Calculated properties

r²SCAN predicts that a single interstitial Y atom in a-AlN (charge +1 e, most stable site in each amorphous cell, cell-averaged) (remark: this method missed its lab check; a learned potential made the glass) has a distance from Y to its nearest atom of 2.26 Å.